HSE06 (relaxed in HSE06) gives interstitial H in non-crystalline In-W oxide of metal ratio In:W = 5:1 (remark: a learned potential made the glass; not checked against measurements; the RPA puts such levels lower in energy; single trapped electrons weren't searched, and may be lower in hybrids) a standard deviation over samples of the transition level (+1/-1, between each charge's most stable site, counting only the hydride at -1) of 0.08 eV and a standard deviation over samples of the transition level (+1/-1, between each charge's most stable site) of 0.11 eV.
PBEsol on rescaled r2SCAN geometries gives Br in an interstitial position in TaC (Fm3̄m) (Br pushes one C aside and takes its lattice position, Br₂ atmosphere at 1 bar, barring compound formation) (remark: not checked against measurements; the small cell strains the interstitial, raising its energy) a log10 of the solubility in Br atoms per host atom (100 °C) of -144.6, a log10 of the solubility in Br atoms per host atom (400 °C) of -82.1 and a log10 of the solubility in Br atoms per host atom (800 °C) of -53.1.
G0W0@ωB97X-D3(BJ)//ωB97X-D3(BJ) predicts that gaseous PhCOOH (name: benzoic acid) has a binding energy of occupied level 1 (counted from the highest, with levels of like energy grouped) of 9.6 eV, a binding energy of occupied level 2 (counted from the highest, with levels of like energy grouped) of 10.8 eV, a binding energy of occupied level 3 (counted from the highest, with levels of like energy grouped) of 12.0 eV, a binding energy of occupied level 4 (counted from the highest, with levels of like energy grouped) of 12.6 eV, a binding energy of occupied level 5 (counted from the highest, with levels of like energy grouped) of 12.9 eV and a binding energy of occupied level 6 (counted from the highest, with levels of like energy grouped) of 13.0 eV.
r2SCAN gives a Ga atom (bonded to 4 O; 3.70 Å from the defect) at an O vacancy (charge +2; the missing O was bonded to 1 In, 1 Ga and 2 Zn; nearest metals In at 2.2 Å, Zn at 2.3 Å, Ga at 2.5 Å, Zn at 2.6 Å and In at 3.6 Å) in amorphous InGaZnO_x (In/Ga/Zn molar ratio 3/2/1) (remark: not checked against measurements; a learned potential made the glass; includes a lasting rearrangement of the glass; without the cell's charged background, about 0.2 eV higher per unit of positive charge; with the core hole its sign may differ) an initial-state Ga 1s binding-energy shift (relative to its element's mean in the defect-free film) of 0.37 eV and an initial-state Ga 1s binding-energy shift (relative to the same atom without the defect) of -0.08 eV.
r2SCAN + Landauer transport predicts that the Σ83 (119)[1-10] symmetric tilt grain boundary in rock-salt TiC (remark: this method missed its lab check on pure metals' clean boundaries; a lower structure may exist) has a specific resistance of 8.12 fΩ m², a mean electron reflection probability of 71.4 % and a Landauer conductance per area of 0.08788 ×10¹⁵ S/m².
r2SCAN+rVV10//rev-vdW-DF2 predicts that AlFI* dissociation to AlI* + F* on the (110) face of Al-terminated D0₂₃ (ZrAl3-type) ZrAl₃ (remark: the same calculation in rev-vdW-DF2 missed its lab check) has an activation barrier from the adsorbed reactant of 0.56 eV.
r2SCAN gives near-interface O vacancy in Al₂O₃/GaN(0001) (1.7 Å into the amorphous Al2O3 from interface 2, the N face, (000-1), of GaN against Al2O3, total charge +1, reaction: H in the O vacancy → the vacancy + H on a nearby anion) (remark: one path at one site in one model; not checked against measurements) a forward barrier of 3.22 eV, a reverse barrier of 0.43 eV and a reaction energy (final less initial state) of 2.80 eV.
r2SCAN with a full core hole predicts that an O atom (of a hydroxyl; neighbours Zn at 1.97 Å (which has 4 O), Zn at 2.06 Å (4 O), Ga at 2.10 Å (5 O); H at 0.984 Å; 0.98 Å from the defect) at interstitial H (charge +1; as a hydroxyl; nearest metals Zn at 2.3 Å, Zn at 2.5 Å, Ga at 2.7 Å, Ga at 3.0 Å and In at 3.0 Å) in a-InGaZnO₄ model prepared by cooling at 270 K/ps (remark: such values missed their lab check; a learned potential made the glass) has a shift of the onset of the O K-edge absorption (relative to the same atom without the defect) of 2.15 eV and a shift of the centroid of the O K-edge absorption (relative to the same atom without the defect) of 0.32 eV.
TASK predicts that interstitial H near the interface of nitrided SiO2 on Si0.75Ge0.25(110) strained to Si (0.5 Å from interface 1 in a-SiO₂, bonded to 1 N for q = +1 and to 1 Si for q = -1) (remark: one site in one model; a metastable level in HSE06; the H stays a proton, with its electrons on the stack's own atoms; the same calculation in HSE06 missed its lab check) has a transition level above valence band of Si0.75Ge0.25 (0/-1) of 0.28 eV.
r2SCAN on r2SCAN+rVV10 geometries gives a surface Br atom (bonded to Mo of the adsorbate; 2.5 Å above the adsorbate-free surface's top heavy atom) beside reacted MoO2Cl2 (turned into BrCl2MoO2 (with Br from the slab, on Si)) on Si(100)-(2×1), with one Br on each dimer atom (coverage 0.85 per nm²) (remark: other products may be lower; less sure, as electrons probably drifted into a level that the hole pulls down) a Bader charge of Br (with the core hole, counting its charge) of 0.16 e.
r2SCAN+rVV10 predicts that the band of the antisymmetric Ta-Cl stretch of Cl bonded to Mo and Ta (mixed with the symmetric Mo-Cl stretch of Cl bonded to three Mo; one mode per cell) at the reacting site after the step TaCl5 → TaCl4* + Cl* on clean Mo(110) (computational cell 1.1 nm² in area) (remark: not checked against measurements; the product may have lower forms) has an infrared intensity (per cell, field normal to the surface) of 0.9 km/mol.
harmonic transition-state theory on rev-vdW-DF2 gives the reaction SiHCl3* → SiCl3* + H* on Si-terminated Mo3Si(110) precovered with 16.3 O per nm² (1.35 nm² cell) (remark: this method missed its lab check on clean surfaces' barriers; the surface itself rearranges; the layer rearranges into a lower form than its reference; counts from the reactant's rearranged layer; the top may be too high, as its layer is in a higher form than the reactant's; the search may have missed a lower arrangement of the layer; may include a further rebuilding of the surface; only an estimate, as no saddle converged; may be too fast, as any rise to the separated fragments isn't counted) a log10 of the forward rate constant in s⁻¹ (200 °C) of -0.2, a log10 of the forward rate constant in s⁻¹ (300 °C) of 2.0 and a log10 of the forward rate constant in s⁻¹ (400 °C) of 3.6.
PBEsol predicts that the Σ3 (112)[1-10] symmetric tilt grain boundary in CsCl-type NiAl (pulled along its normal at 0 K with the lateral lattice held, 44-site bicrystal 4.0 Å across at its narrowest with boundaries 13 Å apart, 450 eV cutoff, strain counted from the clean bicrystal's length, tension positive) has a normal stress (at 0% strain) of -0.3 GPa, a normal stress (at 3% strain) of 7.3 GPa, a normal stress (at 6% strain) of 13.4 GPa, a normal stress (at 9% strain) of 18.3 GPa, a normal stress (at 12% strain) of 21.8 GPa and a normal stress (at 13.5% strain) of 23.0 GPa.
r2SCAN+rVV10 gives I/Ir(100) with 3.4 I atoms nm⁻² adsorbed on the originally clean surface (periodic surface cell, 1.18 nm² in area) (remark: this method missed its lab check on level shifts) a work function of 4.07 eV and a change in work function from the unmodified surface of -1.66 eV.
r2SCAN predicts that a pair made of a C-for-O substitution and a P-for-Si substitution in α-quartz SiO₂ (P3₂21) (spin-polarized, total moment 1 μB at charge state +2 and 2 μB at charge state +1, not the lowest-energy structure but a metastable one at charge state +1) (remark: one charge is never the lowest (negative U); it has rearranged away from the named sites; a lower electronic state was found; the pair isn't bound at some charges; such values missed their lab check) has a relaxation energy (charge +2, from the geometry of charge +1) of 1.87 eV and a relaxation energy (charge +1, from the geometry of charge +2) of 2.82 eV.
HSE06 gives the polar Pca2₁ phase of HfO₂ with 3.12 cat.% Sr and 6.25 cat.% Ta (zero external stress, one Hf₂₉Ta₂SrO₆₄ SQS supercell, one domain, index 1 for the long axis and 3 for the polar axis, pointing along P relative to fluorite) (remark: not checked against measurements) an elastic constant C11 of 356 GPa, an elastic constant C22 of 408 GPa, an elastic constant C33 of 397 GPa, an elastic constant C23 of 131 GPa, an elastic constant C13 of 101 GPa and an elastic constant C12 of 137 GPa.
r2SCAN predicts that the recoil ejection of Cl from the surface of initially bare α-Al2O3(0001), then modified (added HCl: 0.7 per nm²) (kick along the outward normal to the Cl atom, which has 1 Cl-Al bond to the surface and is outermost, 1.37 nm² cell at 0 K) has a length of its Cl-Al bond to the surface (before the kick) of 2.12 Å, a Bader charge of the kicked Cl (before the kick) of -0.83 e and a mean Bader charge of the Al bonded to it (before the kick) of 2.46 e.
r2SCAN gives F at the bcc W Σ13 (510)[001] symmetric tilt boundary (areal solute density 1/0.77 nm⁻²) (remark: only its sign was checked against measurements; the fracture surfaces are metastable) a Rice-Wang change in the work of separation per solute atom (negative if embrittling) (solute at its most stable site on either fracture surface) of -3.54 eV and a change in the work of separation per area (solute at its most stable site on either fracture surface) of -0.74 J/m².
LDA on r2SCAN+rVV10 geometries gives a free-standing (011) slab of polar orthorhombic (Pca21) HfO₂ with 6 cation layers (polar c axis, 37 Å² surface cell with 3 H₂O adsorbed per face and 1 H⁺ moved from the P+ face to the P− face) (remark: not checked against measurements; the bare film is only metastable) an energy change from the bare film (per cell, taking up H2O, negative if favorable) of -12.049 eV.
PBE0-D3(BJ)//ωB97X-D3(BJ) predicts that the gas-phase reaction Ru(EtCp)(dmpd) + Si(NH2)4 → Ru(EtCp)(NH2) + Si(NH2)3(CH(C(CH2)(CH3))2) (second reactant: a molecular model of an amino group; surface modeled: silicon nitride; dmpd: 2,4-dimethylpentadienyl) (remark: not checked against measurements) has a reaction enthalpy at 298 K of 294.1 kJ/mol.
HSE06 on r2SCAN+rVV10 geometries predicts that the polar Pca2₁ phase of Hf₀.₅Zr₀.₅O₂ with 6.25 cat.% Y and 6.25 cat.% Ta ((001) thin film, in-plane biaxial strain +2%, one Hf₁₄Zr₁₄Y₂Ta₂O₆₄ quasirandom supercell, homogeneous ferroelectric switching along the polar/spacer layer-exchange path) (remark: not checked against measurements; the path passes a structure below both polar states; may be too low, as this method's own top may lie elsewhere) has a switching barrier of 2.6 meV per formula unit.
RPBE gives Mo at the grain boundary of a Σ5 (001) twist bicrystal of fcc Rh (1.38 solute atoms/nm²) (remark: the same calculation in r2SCAN missed its lab check) a segregation energy from its most stable site in bulk Rh (negative if bound) (most stable site) of -0.15 eV.
LAK on r2SCAN geometries predicts that an O atom (bonded to 3 In; 3.88 Å from the defect) at an O vacancy (charge +2; the missing O was bonded to 2 In and 2 Zn; nearest metals Zn at 2.3 Å, In at 2.4 Å, In at 2.4 Å, Zn at 2.7 Å and In at 3.8 Å) in amorphous In-Zn oxide (In:Zn = 5:1) (remark: such values missed their lab check; a learned potential made the glass) has a quadrupole coupling C_Q of ¹⁷O of 2.92 MHz.
r2SCAN ΔSCF on r2SCAN+rVV10 geometries gives a surface As atom (bonded to Ga and In, and to N of the adsorbate; 1.2 Å above the adsorbate-free surface's top heavy atom) beside reacted NF3 (split into F2N (on As) and F (on Ga and In)) on clean In₀.₅Ga₀.₅As(110) slab (areal coverage of 0.69 per square nanometer) (remark: its lab check passed, but had no case like this; the alloy is an ordered stand-in; other products may be lower) a core-level As 3d5/2 binding-energy shift (relative to the substrate's own line) of 0.55 eV, an initial-state part of the As 3d5/2 shift (relative to the substrate's own line) of 0.18 eV and a final-state (screening) part of the As 3d5/2 shift (relative to the substrate's own line) of 0.37 eV.
HSE06 ΔSCF on r2SCAN geometries predicts that an In atom (with a share of the trapped electrons; neighbours O at 2.21, 2.25, 2.25 and 2.35 Å; nearest metal In at 2.86 Å; 1.75 Å from the defect) at an O vacancy (charge 0; the missing O was bonded to 2 In and 1 Zn; nearest metals In at 1.8 Å, Zn at 2.0 Å, In at 2.1 Å, In at 3.5 Å and Ga at 3.5 Å) in amorphous InGaZnO_x (In/Ga/Zn molar ratio 4/2/3) (remark: not checked against measurements; a learned potential made the glass) has a core-level In 3d binding-energy shift (relative to its element's mean in the defect-free film) of -0.26 eV.
BEEF-vdW on rev-vdW-DF2 geometries gives an ordered monolayer of the alkyne C20H38 (R-C≡CH → RCC* + ½ H2, R = octadecyl) on bare Pt(111) (remark: this kind of calculation missed its lab check; at one density or more, includes a rearrangement of the surface) a packing density with the lowest energy per molecule (out of 3.75, 4.28 and 5) of 3.75 molecules/nm².
r2SCAN gives a Ga atom (bonded to 4 O; 2.97 Å from the defect) at interstitial H (charge -1; as a hydroxyl; nearest metals Ga at 2.4 Å, In at 2.5 Å, Ga at 2.7 Å, Zn at 2.7 Å and In at 2.7 Å) in amorphous InGaZnO_x (In/Ga/Zn molar ratio 2/1/1) (remark: not checked against measurements; a learned potential made the glass; metals trap two of the electrons, and in HSE06 such forms are almost never as stable as charge +1; includes a lasting rearrangement of the glass; without the cell's charged background, about 0.2 eV higher per unit of positive charge; with the core hole its sign may differ) an initial-state Ga 1s binding-energy shift (relative to its element's mean in the defect-free film) of 0.05 eV and an initial-state Ga 1s binding-energy shift (relative to the same atom without the defect) of -0.07 eV.
r2SCAN predicts that interstitial C in a stack of amorphous Al2O3 between Ru(0001) electrodes (1.1 Å from the electrode's outer plane at interface 1, 10.5×10¹³ per cm²) (remark: one site in one model; not checked against measurements) has a formation energy at the electrode's Fermi level (against graphite) of 0.31 eV.
PBE0-D3(BJ)/SMD//B3LYP-D4 predicts that the aqueous cleavage of the Ge-N bond of Ge(OH)3-NHGeH3 (a cluster model of germanium oxynitride) by H2O2 (keeping its O-O bond) (3 extra explicit H2O, [etchant] = 1 M, associative alternative to the lowest pathway found) (remark: this method missed its lab check) has a Gibbs energy barrier at 25 °C (largest rise from the reactants or any minimum reached first) of 57.0 kJ/mol.
r2SCAN+rVV10 with HSE06 band edges predicts that a Ti-for-Al substitution in GaAlSb₂ (P4̄m2) (alloy with ordered site occupancies, growth conditions best suited to forming the defect, μ_Ti − μ_Ti(elemental) = -1.04 eV, μ_Al − μ_Al(elemental) = -0.31 eV) (remark: not checked against measurements) has a formation energy with Fermi level at valence band top (charge +1) of 1.39 eV, a formation energy with Fermi level at valence band top (charge 0) of 1.70 eV, a formation energy with Fermi level at valence band top (charge -1) of 2.56 eV, a formation energy with Fermi level at valence band top (charge -2) of 4.49 eV and a formation energy with Fermi level in mid gap of 1.70 eV.
B3LYP-D4/C-PCM with no outer waters gives aqueous-phase [BaBr(H₂O)₇]+ (distorted dodecahedral, singlet) a O-H bond length of the most positive H of 0.970 Å, a zero-point energy of 424.4 kJ/mol and a coordination number of Ba of 8.
r2SCAN+rVV10 predicts that CO on Se's site in free-standing monolayer 1T-PtSe2 (remark: an unsure charge correction; such values missed their lab check) has a transition level above valence band (+2/+1) of -0.71 eV, a transition level below conduction band (+2/+1) of 2.28 eV and a transition level relative to the vacuum level (+2/+1) of -6.66 eV.